Simulation summary

r2SCAN run on Fe7Al6 (P-1) finished: magnetic moment = 0.00 μB/atom
HSE06 run on Ba2InNbO6 (Fm-3m) finished: calculated minimum direct band gap = 5.17 eV
r2SCAN run on TaO(AsO4) (C2) finished: static dielectric constant ε0 = 19.0
r2SCAN+rVV10 run on Nd2ScInO6(11-21) slab (P31m) (remark: may be polar) finished: surface energy = 1.53 J m-2